Formula, System, Theory, Remark, E_seg vs. substitutional solute in bulk NiSi (E_seg < 0: segregation favored) [eV]
MnP-type NiSi with W substituted on Ni sites at the (101) twin boundary, "substituting for Ni 1.8 Å from the boundary plane, one solute atom per 1.01 nm²", r²SCAN, not checked against measurements, -0.21